Relaxed structures from a DFT study of Ga on As's site at the As core of the Lomer edge dislocation in GaAs (F-43m)

They can include metastable forms and reference structures, such as a clean host or a free molecule. Learned potentials proposed many of the starting structures, and made any amorphous part.

The defect in the dipole's cell (As279Ga281, charge +2), relaxed in r2SCAN:
560
Lattice="19.9079 -20.1493 -2.0116 19.9108 20.1493 1.9971 0 0 16.0337" pbc="T T T"
Ga 19.95 -18.002 -0.008
As 22.046 -16.566 -0.015
As 18.075 -16.506 -0.011
Ga 24.442 -12.285 -0.018
Ga 20.452 -12.247 -0.016
Ga 16.556 -12.134 -0.009
Ga 12.632 -11.977 -0.002
As 26.516 -10.883 -0.018
As 22.463 -10.81 -0.02
As 10.607 -10.678 0.001
As 14.639 -10.673 -0.007
As 18.543 -10.746 -0.015
Ga 8.621 -6.674 0.006
Ga 12.608 -6.674 -0.004
Ga 16.517 -6.56 -0.012
Ga 20.392 -6.456 -0.019
Ga 24.401 -6.454 -0.022
Ga 28.488 -6.374 -0.017
Ga 32.58 -6.381 -0.012
As 10.614 -5.369 -0.001
As 6.713 -5.227 0.004
As 14.515 -5.225 -0.007
As 18.37 -5.028 -0.017
As 22.344 -4.996 -0.026
As 26.378 -4.964 -0.02
As 34.69 -4.976 -0.011
As 30.54 -4.855 -0.011
Ga 9.396 -1.253 -0.005
Ga 11.832 -1.252 -0.002
Ga 5.546 -0.827 -0.001
Ga 15.668 -0.826 -0.009
Ga 1.535 -0.744 0
Ga 19.652 -0.74 -0.021
Ga 37.324 -0.697 -0.013
Ga 27.801 -0.648 -0.006
Ga 33.237 -0.616 -0.009
Ga 25.739 0.788 0.084
Ga 22.169 -3.515 1.942
As 24.131 -1.99 1.905
As 19.549 -19.401 1.995
Ga 18.297 -15.092 1.994
Ga 22.265 -15.143 1.99
As 20.334 -13.67 1.988
As 24.352 -13.742 1.986
As 16.482 -13.508 1.997
Ga 18.55 -9.351 1.988
Ga 22.473 -9.361 1.983
Ga 26.511 -9.389 1.985
Ga 10.611 -9.334 2.005
Ga 14.639 -9.328 1.997
As 8.601 -8.017 2.01
As 12.624 -8.017 2
As 16.589 -7.927 1.992
As 20.49 -7.886 1.98
As 24.476 -7.919 1.981
As 28.519 -7.874 1.987
Ga 10.62 -4.039 2.004
Ga 6.833 -3.866 2.01
Ga 14.399 -3.867 1.998
Ga 18.173 -3.62 1.987
Ga 26.281 -3.489 1.971
Ga 34.827 -3.52 1.994
Ga 30.536 -3.368 2.006
As 8.788 -2.527 1.998
As 12.445 -2.523 2.005
As 5.108 -2.217 2.003
As 16.119 -2.212 1.996
As 20.054 -2.123 1.984
As 36.989 -2.116 1.991
As 28.294 -2.027 1.998
As 32.833 -2.022 1.994
Ga 8.19 1.9 1.997
Ga 13.036 1.905 2.001
Ga 4.057 2.094 2
Ga 17.168 2.103 2
Ga 25.09 2.141 2
Ga 21.188 2.186 2.012
Ga 35.924 2.21 1.991
Ga 28.788 2.662 1.98
Ga 32.267 2.694 2.004
As 10.613 3.101 1.998
As 6.244 3.457 1.994
As 14.98 3.461 2.001
As 19.083 3.594 2
As 23.078 3.656 2.026
As 26.748 3.898 2.028
As 34.289 3.945 1.998
As 30.516 4.273 1.999
Ga 8.603 7.718 1.996
Ga 12.628 7.717 1.998
Ga 16.698 7.862 2.001
Ga 20.689 7.896 2.003
Ga 24.588 7.999 2.005
Ga 28.499 8.158 2
As 10.616 9.241 1.997
As 14.624 9.261 2
As 18.678 9.332 2.002
As 22.604 9.39 2.005
As 26.498 9.469 2.005
Ga 24.625 13.583 2.005
Ga 16.754 13.678 2.001
Ga 20.757 13.667 2.003
As 18.814 15.12 2.001
As 22.77 15.109 2.001
Ga 19.948 -18.003 3.999
As 22.044 -16.567 3.994
As 18.073 -16.506 3.998
Ga 24.442 -12.284 3.99
Ga 20.453 -12.247 3.992
Ga 16.557 -12.133 4
Ga 12.633 -11.977 4.007
As 26.516 -10.883 3.989
As 22.463 -10.809 3.987
As 10.613 -10.672 4.014
As 14.64 -10.672 4.001
As 18.544 -10.745 3.991
Ga 8.623 -6.676 4.015
Ga 12.606 -6.679 4.008
Ga 16.518 -6.561 3.996
Ga 20.4 -6.442 3.968
Ga 24.397 -6.45 3.979
Ga 28.481 -6.372 3.988
Ga 32.586 -6.387 4
As 10.614 -5.369 4.008
As 6.715 -5.228 4.013
As 14.514 -5.228 4.003
As 18.37 -5.026 3.992
As 22.354 -4.973 3.955
As 26.369 -4.956 3.978
As 34.691 -4.976 3.997
As 30.543 -4.866 4.001
Ga 9.398 -1.25 4.004
Ga 11.834 -1.248 4.007
Ga 5.545 -0.827 4.008
Ga 15.683 -0.821 4.001
Ga 1.532 -0.744 4.009
Ga 19.702 -0.724 3.997
Ga 23.765 -0.662 3.98
Ga 37.317 -0.698 3.995
Ga 27.841 -0.625 4.003
Ga 33.229 -0.618 3.997
As 7.743 0.514 4
As 13.484 0.519 4.005
As 3.67 0.692 4.004
As 17.557 0.699 4
As 21.598 0.759 3.992
As 35.428 0.824 3.995
As 29.287 1.351 4.004
As 31.773 1.351 4.004
Ga 10.614 4.632 4.003
Ga 6.41 4.905 3.999
Ga 14.819 4.907 4.005
Ga 18.872 5.014 4.006
Ga 22.833 5.066 4.014
Ga 26.679 5.293 4.018
Ga 34.379 5.315 4.001
Ga 30.524 5.575 4
As 8.582 6.21 4
As 12.645 6.209 4.003
As 16.783 6.408 4.006
As 20.801 6.486 4.014
As 24.667 6.628 4.013
As 28.513 6.836 4.011
As 32.534 6.841 4
Ga 10.62 10.747 4.001
Ga 14.636 10.752 4.004
Ga 18.673 10.777 4.007
Ga 22.596 10.783 4.009
Ga 26.502 10.815 4.008
As 16.67 12.218 4.005
As 20.659 12.244 4.007
As 24.552 12.214 4.009
As 12.632 12.27 4.004
Ga 22.968 16.519 4.006
Ga 19.003 16.55 4.005
As 21.085 18.002 4.002
As 25.655 0.848 4.056
As 19.547 -19.401 6.004
Ga 18.296 -15.092 6.002
Ga 22.264 -15.142 5.998
As 20.333 -13.669 5.996
As 24.351 -13.741 5.994
As 16.48 -13.509 6.004
Ga 22.47 -9.359 5.989
Ga 26.507 -9.389 5.991
Ga 10.607 -9.34 6.026
Ga 14.638 -9.329 6.007
Ga 18.554 -9.345 5.989
As 8.601 -8.018 6.021
As 12.621 -8.022 6.014
As 16.589 -7.927 6.001
As 20.493 -7.876 5.977
As 24.473 -7.917 5.985
As 28.515 -7.873 5.992
Ga 10.617 -4.037 6.011
Ga 6.832 -3.866 6.017
Ga 14.399 -3.864 6.005
Ga 18.175 -3.617 5.998
Ga 22.148 -3.58 5.984
Ga 26.239 -3.513 5.99
Ga 34.823 -3.522 6.002
Ga 30.532 -3.369 6.002
As 8.786 -2.524 6.007
As 12.444 -2.523 6.013
As 5.106 -2.217 6.012
As 16.12 -2.213 6.003
As 20.06 -2.138 5.994
As 24.074 -2.108 5.973
As 36.985 -2.116 6
As 28.242 -2.024 6.006
As 32.827 -2.021 6.002
Ga 8.19 1.901 6.005
Ga 13.04 1.904 6.008
Ga 4.056 2.094 6.008
Ga 17.176 2.1 6.005
Ga 21.197 2.153 6
Ga 25.137 2.206 6.041
Ga 35.922 2.209 5.999
Ga 28.794 2.684 6.01
Ga 32.261 2.686 6.008
As 10.614 3.1 6.006
As 6.243 3.457 6.003
As 14.986 3.459 6.009
As 19.097 3.585 6.005
As 23.075 3.645 6.014
As 26.773 3.939 6.033
As 34.284 3.941 6.004
As 30.527 4.284 6.009
Ga 8.603 7.718 6.004
Ga 12.629 7.717 6.007
Ga 16.698 7.862 6.01
Ga 20.686 7.904 6.016
Ga 24.59 8.005 6.015
Ga 28.505 8.17 6.016
As 10.616 9.24 6.005
As 14.624 9.261 6.008
As 18.675 9.337 6.014
As 22.604 9.393 6.015
As 26.5 9.473 6.016
Ga 24.626 13.581 6.014
Ga 16.755 13.678 6.01
Ga 20.759 13.666 6.012
As 18.815 15.12 6.009
As 22.772 15.108 6.01
Ga 19.947 -18.002 8.008
As 22.043 -16.566 8.002
As 18.071 -16.506 8.006
Ga 24.44 -12.283 7.998
Ga 20.451 -12.245 8
Ga 16.558 -12.13 8.006
Ga 12.631 -11.979 8.022
As 26.514 -10.882 7.997
As 22.462 -10.807 7.995
As 10.603 -10.686 8.033
As 14.638 -10.673 8.012
As 18.545 -10.738 7.996
Ga 8.621 -6.673 8.025
Ga 12.606 -6.674 8.015
Ga 16.516 -6.559 8.005
Ga 20.385 -6.469 7.991
Ga 24.392 -6.464 7.993
Ga 28.477 -6.38 7.998
Ga 32.582 -6.385 8.005
As 10.613 -5.368 8.015
As 6.713 -5.226 8.021
As 14.513 -5.226 8.01
As 18.369 -5.031 8
As 22.33 -5.022 7.985
As 26.367 -4.974 7.993
As 34.688 -4.975 8.006
As 30.532 -4.861 8.004
Ga 9.398 -1.249 8.013
Ga 11.832 -1.248 8.015
Ga 5.544 -0.826 8.016
Ga 15.683 -0.821 8.008
Ga 1.53 -0.744 8.017
Ga 19.702 -0.736 8
Ga 23.744 -0.693 7.982
Ga 37.315 -0.698 8.004
Ga 27.837 -0.625 8.011
Ga 33.227 -0.62 8.007
As 7.743 0.516 8.008
As 13.484 0.518 8.013
As 3.669 0.692 8.012
As 17.56 0.695 8.007
As 21.595 0.75 7.999
As 25.639 0.816 8.024
As 35.426 0.823 8.004
As 29.287 1.349 8.016
As 31.773 1.351 8.014
Ga 10.614 4.632 8.01
Ga 6.409 4.905 8.008
Ga 14.821 4.905 8.011
Ga 18.877 5.007 8.009
Ga 22.843 5.054 8.015
Ga 26.68 5.308 8.036
Ga 34.377 5.311 8.008
Ga 30.528 5.577 8.016
As 8.582 6.21 8.008
As 12.646 6.208 8.01
As 16.787 6.405 8.012
As 20.807 6.478 8.016
As 24.665 6.631 8.024
As 28.518 6.84 8.025
As 32.536 6.843 8.011
Ga 10.618 10.747 8.008
Ga 14.636 10.75 8.013
Ga 18.672 10.781 8.016
Ga 22.599 10.781 8.022
Ga 26.503 10.814 8.023
As 16.669 12.22 8.014
As 20.661 12.243 8.017
As 24.553 12.214 8.019
As 12.632 12.267 8.013
Ga 22.966 16.52 8.014
Ga 19 16.551 8.013
As 21.083 18.002 8.01
As 19.548 -19.401 10.012
Ga 18.294 -15.091 10.01
Ga 22.263 -15.141 10.006
As 20.332 -13.668 10.004
As 24.35 -13.74 10.002
As 16.48 -13.505 10.01
Ga 18.549 -9.352 10.006
Ga 22.469 -9.363 10.001
Ga 26.508 -9.392 10.003
Ga 10.611 -9.333 10.03
Ga 14.639 -9.327 10.015
As 8.6 -8.017 10.027
As 12.623 -8.017 10.019
As 16.589 -7.928 10.009
As 20.487 -7.888 10
As 24.473 -7.923 10
As 28.516 -7.877 10.003
Ga 10.615 -4.036 10.02
Ga 6.831 -3.865 10.026
Ga 14.398 -3.864 10.012
Ga 18.173 -3.62 10.004
Ga 22.14 -3.593 9.989
Ga 26.238 -3.52 9.996
Ga 34.822 -3.521 10.011
Ga 30.532 -3.372 10.009
As 8.784 -2.524 10.014
As 12.443 -2.524 10.021
As 5.106 -2.216 10.02
As 16.12 -2.213 10.011
As 20.058 -2.141 10.003
As 24.067 -2.125 9.974
As 36.984 -2.115 10.009
As 28.241 -2.03 10.009
As 32.825 -2.022 10.012
Ga 8.189 1.902 10.014
Ga 13.039 1.904 10.015
Ga 4.055 2.095 10.017
Ga 17.174 2.099 10.01
Ga 21.192 2.149 10.003
Ga 25.128 2.197 10.01
Ga 35.921 2.209 10.008
Ga 28.793 2.676 10.027
Ga 32.259 2.684 10.021
As 10.613 3.1 10.014
As 6.242 3.458 10.011
As 14.984 3.459 10.015
As 19.094 3.585 10.012
As 23.07 3.64 10.017
As 26.768 3.926 10.039
As 34.282 3.94 10.012
As 30.523 4.28 10.02
Ga 8.601 7.719 10.011
Ga 12.627 7.716 10.013
Ga 16.698 7.862 10.014
Ga 20.686 7.901 10.018
Ga 24.592 7.996 10.033
Ga 28.493 8.147 10.044
As 10.614 9.241 10.012
As 14.624 9.26 10.015
As 18.676 9.335 10.018
As 22.606 9.387 10.027
As 26.499 9.467 10.029
Ga 24.625 13.583 10.023
Ga 16.753 13.678 10.019
Ga 20.757 13.667 10.02
As 18.813 15.121 10.018
As 22.77 15.109 10.018
Ga 19.947 -18.001 12.016
As 22.043 -16.566 12.01
As 18.071 -16.505 12.014
Ga 24.441 -12.284 12.007
Ga 20.451 -12.247 12.01
Ga 16.556 -12.133 12.017
Ga 12.632 -11.976 12.027
As 26.515 -10.883 12.008
As 22.462 -10.809 12.006
As 10.606 -10.679 12.031
As 14.639 -10.672 12.019
As 18.542 -10.744 12.011
Ga 8.62 -6.674 12.032
Ga 12.607 -6.673 12.022
Ga 16.516 -6.561 12.013
Ga 20.387 -6.465 12.008
Ga 24.395 -6.462 12.006
Ga 28.482 -6.379 12.007
Ga 32.585 -6.388 12.009
As 10.613 -5.368 12.023
As 6.713 -5.227 12.029
As 14.514 -5.225 12.017
As 18.369 -5.031 12.008
As 22.336 -5.012 12.001
As 26.369 -4.97 12.004
As 34.69 -4.977 12.015
As 30.541 -4.869 12.008
Ga 9.397 -1.249 12.02
Ga 11.832 -1.248 12.022
Ga 5.545 -0.826 12.024
Ga 15.68 -0.822 12.014
Ga 1.531 -0.743 12.026
Ga 19.697 -0.729 12.002
Ga 23.748 -0.697 11.963
Ga 37.315 -0.697 12.014
Ga 27.843 -0.64 12.021
Ga 33.227 -0.62 12.018
As 7.743 0.516 12.017
As 13.482 0.519 12.021
As 3.669 0.693 12.021
As 17.554 0.697 12.014
As 21.593 0.755 12.006
As 25.642 0.814 11.995
As 35.426 0.823 12.013
As 29.284 1.343 12.03
As 31.77 1.349 12.025
Ga 10.612 4.633 12.017
Ga 6.408 4.906 12.016
Ga 14.816 4.907 12.017
Ga 18.864 5.016 12.01
Ga 22.827 5.058 12.016
Ga 34.377 5.314 12.014
Ga 30.519 5.568 12.032
As 8.58 6.211 12.016
As 12.643 6.21 12.018
As 16.778 6.41 12.018
As 20.797 6.482 12.02
As 24.667 6.611 12.041
As 32.528 6.837 12.022
Ga 10.619 10.745 12.017
Ga 14.637 10.749 12.019
Ga 18.673 10.777 12.024
Ga 22.596 10.783 12.029
Ga 26.501 10.816 12.032
As 16.67 12.217 12.022
As 20.659 12.244 12.024
As 24.551 12.215 12.026
As 12.632 12.266 12.018
Ga 22.966 16.52 12.022
Ga 18.999 16.551 12.022
As 21.082 18.002 12.019
Ga 26.652 5.232 12.084
As 28.488 6.797 12.051
As 19.553 -19.4 14.021
Ga 18.296 -15.092 14.019
Ga 22.264 -15.142 14.015
As 20.333 -13.67 14.013
As 24.352 -13.742 14.011
As 16.479 -13.509 14.021
Ga 18.55 -9.351 14.016
Ga 22.471 -9.362 14.011
Ga 26.511 -9.391 14.012
Ga 10.611 -9.333 14.033
Ga 14.639 -9.327 14.023
As 8.6 -8.017 14.035
As 12.624 -8.017 14.026
As 16.59 -7.927 14.018
As 20.489 -7.886 14.013
As 24.475 -7.921 14.011
As 28.519 -7.875 14.013
Ga 10.616 -4.038 14.028
Ga 6.831 -3.866 14.035
Ga 14.397 -3.865 14.02
Ga 18.168 -3.621 14.011
Ga 22.137 -3.573 14.004
Ga 26.278 -3.51 14.009
Ga 34.825 -3.52 14.019
Ga 30.533 -3.372 14.006
As 8.785 -2.525 14.02
As 12.443 -2.524 14.028
As 5.106 -2.216 14.028
As 16.117 -2.211 14.019
As 20.05 -2.133 14.009
As 24.085 -2.091 13.984
As 36.988 -2.116 14.018
As 28.285 -2.035 14.024
As 32.83 -2.022 14.021
Ga 8.189 1.901 14.022
Ga 13.032 1.905 14.023
Ga 4.055 2.095 14.025
Ga 17.157 2.102 14.014
Ga 21.156 2.188 13.986
Ga 35.919 2.211 14.017
Ga 32.257 2.692 14.027
As 10.61 3.101 14.022
As 6.242 3.458 14.019
As 14.974 3.462 14.023
As 19.065 3.6 14.015
As 23.058 3.646 14.014
As 34.281 3.945 14.017
As 30.5 4.267 14.033
Ga 8.602 7.718 14.021
Ga 12.628 7.716 14.022
Ga 16.697 7.862 14.025
Ga 20.688 7.896 14.03
Ga 24.587 7.997 14.038
Ga 28.499 8.156 14.037
As 10.616 9.24 14.022
As 14.624 9.261 14.024
As 18.678 9.332 14.028
As 22.604 9.389 14.032
As 26.498 9.468 14.033
Ga 24.624 13.583 14.031
Ga 16.754 13.677 14.026
Ga 20.757 13.667 14.028
As 18.814 15.12 14.026
As 22.77 15.109 14.026
Ga 24.996 2.045 14.057
Ga 28.785 2.641 14.066
As 26.703 3.804 14.101
Ga 23.59 -0.594 15.888
As 7.744 0.515 16.025
As 13.475 0.52 16.029
As 3.672 0.692 16.029
As 17.535 0.704 16.023
As 21.511 0.803 16.006
As 35.438 0.822 16.021
As 29.321 1.286 16.042
As 31.803 1.359 16.034
Ga 10.613 4.632 16.027
Ga 6.409 4.905 16.025
Ga 14.818 4.907 16.029
Ga 18.87 5.015 16.028
Ga 22.842 5.042 16.039
Ga 34.376 5.311 16.024
Ga 30.523 5.572 16.031
As 8.582 6.21 16.025
As 12.644 6.21 16.027
As 16.782 6.409 16.03
As 20.808 6.474 16.032
As 24.665 6.618 16.038
As 28.498 6.813 16.035
As 32.532 6.839 16.026
Ga 10.62 10.746 16.026
Ga 14.635 10.751 16.029
Ga 18.673 10.777 16.032
Ga 22.595 10.782 16.035
Ga 26.501 10.815 16.035
As 16.67 12.218 16.031
As 20.659 12.244 16.032
As 24.551 12.214 16.034
As 12.631 12.27 16.029
Ga 22.967 16.52 16.03
Ga 19.001 16.551 16.03
As 21.084 18.002 16.027
Ga 26.664 5.259 16.055
